Calculated properties

1. antifluorite Na₂S (Fm3̄m), carriers: holes: PBEsol, with HSE06's band energies μp along the axis of maximum hole mobility, from full matrix elements 2 cm2/V·s, hole weighted mobility μw (mobility × DOS mass^(3/2)) 34 cm2/V·s, hole transport lifetime τtr 4 fs, percentage of p-type resistivity from acoustic phonons 10 %, HSE06 valence-band density-of-states mass 6.63 mₑ
2. Li2Al2Te3Se (C2), carriers: holes: PBEsol, with HSE06's band energies μp along the axis of maximum hole mobility, from full matrix elements 130 cm2/V·s, hole weighted mobility μw (mobility × DOS mass^(3/2)) 44 cm2/V·s, hole transport lifetime τtr 30 fs, magnitude of the Seebeck coefficient at a hole concentration of 10¹⁸ cm⁻³ in that model 400 μV K⁻¹, acoustic-phonon share of the inverse hole mobility 1/μh (nearest 5%) 5 %, HSE06 valence-band density-of-states mass 0.70 mₑ
3. Ga2SeS (P63mc), carriers: holes: PBEsol, with HSE06's band energies μp along the axis of maximum hole mobility, from full matrix elements 180 cm2/V·s, basal-plane hole mobility 33 cm2/V·s, μp ∥ c (uniaxial crystal) 180 cm2/V·s, hole weighted mobility μw (mobility × DOS mass^(3/2)) 61 cm2/V·s, hole transport lifetime τtr 22 fs, magnitude of the Seebeck coefficient at a hole concentration of 10¹⁸ cm⁻³ in that model 420 μV K⁻¹
4. CsCl-type CsH, carriers: holes: PBEsol, with HSE06's band energies μp along the axis of maximum hole mobility, from full matrix elements 110 cm2/V·s, hole weighted mobility μw (mobility × DOS mass^(3/2)) 41 cm2/V·s, hole transport lifetime τtr 34 fs, percentage of p-type resistivity from acoustic phonons 5 %, HSE06 valence-band density-of-states mass 0.52 mₑ